crystal, symmetry, case, theory, result
tin monocarbide, No. 186, "initial symmetry P63mc, configuration 1", PBE, heat of formation 0.75 eV per atom
Ni6SbSe2, No. 107, -, PET-OMat-S (machine-learned potential), heat of formation -0.18 eV per atom
MgO5Zn4, No. 119, -0.75% strain applied along the [001] axis, r2SCAN, E(ε) − E(0) 0.124 meV atom⁻¹; uniaxial stress σ (positive in tension) -0.396 GPa
AgAsBiI, No. 26, -, PBE, DOS near E_F (about ±0.4 eV) 0.360 states/eV per atom
BiSe4V, No. 187, -, PBE+D3(BJ), heat of formation -0.23 eV per atom
C5Si4Sn, No. 156, -, GFN1-xTB (tight binding), atomic volume 11.7 A^3/atom
Ga3AlB2N6, Cm, -, rev-vdW-DF2, heat of formation -0.57 eV per atom
ZrPd4Te5Se5, P3m1, -, vdW-DF-cx, heat of formation -0.39 eV per atom